Calculated properties

According to r²SCAN+rVV10//rev-vdW-DF2, the reaction CH3OH* → CH3* + OH* on Mo(110) precovered with 8.0 O per nm² (1.12 nm² cell) (remark: the same calculation in rev-vdW-DF2 missed its lab check on clean surfaces' barriers) has a barrier height from the adsorbed reactant to the transition state of 1.13 eV, a reverse activation energy relative to the separately adsorbed products of 2.60 eV and a ΔE_a,app (covered − clean), with gas-phase reference states of -0.11 eV.

According to HSE06 hybrid DFT, a Mn_Hf center in zircon-type HfSiO4 (total magnetic moment 4 μB for q = +1 and 3 μB for q = 0) (remark: the spin is unsure; such barriers missed their lab check, and real ones can be far lower) has a classical barrier to hole trapping by the defect in charge state 0, from configuration-coordinate curves of 0.02 eV and a Marcus barrier for valence-band hole capture by the 0 charge state of 0.04 eV.

At the optB86b-vdW on r²SCAN geometries level, potassium diffusion by exchange with a vacancy in ScAl in Pm-3m, no. 221 (on the Al sublattice, in a pair with one Al vacancy) (remark: not checked against measurements) shows an impurity–vacancy binding energy (positive if attractive) of 0.45 eV.

At the HSE06 hybrid DFT level, a threefold-coordinated Si atom (neighbors Ge, O and Si) with Cl added near the interface of HfO2/SiO2 on Si0.5Ge0.5(001) biaxially strained to match Si (depth 0.4 Å in Si0.5Ge0.5, interface 4 = lower (001) Si0.5Ge0.5 face meeting SiO2) (remark: one site in one model) shows a total spin magnetization in charge state 0 of 0.00 μ_B, a Cl–Si bond length, the shortest bond of the Cl atom, in charge state 0 of 2.060 Å and an IAO charge of the Cl atom, charge state 0 of -0.29 e.

At the r²SCAN+rVV10 level, wurtzite ZnS with Cd on 33.3% of the cation sites (stress-free, one quasi-random Zn32Cd16S48 cell, uniform polarization reversal through the layered hexagonal structure) (remark: not checked against measurements) shows a ferroelectric switching energy barrier of 288.9 meV per formula unit, an energy of the switched state relative to the initial state, with the dopant sites unchanged of 0.1 meV per formula unit and a spontaneous polarisation along c, taken as half the switched charge of 60.2 μC cm⁻².

At the PBEsol on HSE06 geometries level, a vanadium-on-silicon substitution complexed with a fluorine-on-carbon substitution in 4H-SiC (4H polytype, charge state 0, S = 1, at the hexagonal Si and quasi-cubic C sites, approximately Cs symmetry) shows a combined contribution of all carbon atoms to the net spin magnetisation of 0.04 electrons, a combined contribution of all fluorine atoms to the net spin magnetisation of 0.06 electrons, a combined contribution of all silicon atoms to the net spin magnetisation of 0.22 electrons and a combined contribution of all vanadium atoms to the net spin magnetisation of 1.68 electrons.

At the DD-RSH-CAM level, an Y_Hf center in ordered Hf0.5Zr0.5O2 in Cmmm, no. 65 (remark: a lower state may be missing; the carriers may be the host's own; a charge may not be stable; this method missed its lab check) shows a transition level ε(+/0) measured from the VBM of 1.02 eV.

At the r2SCAN meta-GGA level, a near-interface H_i at the In0.5Ga0.5As(110)/Al2O3 interface (0.3 Å into the amorphous Al2O3 from interface 2, the lower (110) face of In0.5Ga0.5As against Al2O3, bonded to 1 As at charge +1, bonded to 1 Al + 1 Ga at charge -1) (remark: one site in one model; one charge is only metastable; includes a wider rearrangement of the stack; the same calculation in HSE06 missed its lab check) shows an E(+1/-1) − E_V, with E_V of In0.5Ga0.5As of 0.42 eV.